Calculated properties

At the HSE06 hybrid DFT level, Au2 Mo1 Pt2 (space group P-3m1) (+2% uniaxial strain parallel to [1-100]) shows a lowest optical phonon at the zone centre (negative if imaginary) of 31.61 cm⁻¹.